Task: estimate the r2SCAN meta-GGA result for Ga diffusion along the Σ5 (310)[001] symmetric tilt grain boundary in fcc Au (remark: this method missed its lab check).
Answer: migration barrier of the pair of substitutional Ga and a vacancy on Au sites (along [001]) 0.38 eV, migration barrier of the pair of substitutional Ga and a vacancy on Au sites (along [1-30]) 0.38 eV, migration barrier of the Ga interstitial or interstitialcy (along [001]) 0.31 eV and migration barrier of the Ga interstitial or interstitialcy (along [1-30]) 0.51 eV